Simulation summary

[r2SCAN] BaSrO2 (R-3m), Ga_i: volume occupied by a single inserted Ga atom = 24.9 Å³, net cell magnetic moment change ΔM for one added Ga atom = 0.00 Bohr magnetons
[r2SCAN] Cr5N6 (P6_3/mcm), Ga_i (remark: with one Cr atom pushed out of its site): volume occupied by a single inserted Ga atom = 13.9 Å³